According to r²SCAN+rVV10, the band of the bend of OH bonded to Hf and Si (one mode per cell) at the reacting site after the step O-HfI3* + H2O → O-HfI2(OH)* + HI (earlier: HfI4 binds at O-H and loses I as HI) on α-cristobalite SiO2(101) slab bearing 4.9 single silanols (≡Si-OH) per square nanometer of surface (lateral cell size 1.6 nm²) (remark: not checked against measurements; the product may have lower forms) has an infrared intensity (per cell, field normal to the surface) of 98 km/mol.